Simulation summary

Calculations on tetragonal MnN5Ti4 [I4/mmm, no. 139] with r²SCAN yield a magnetic moment per atom of 0.00 μB/atom.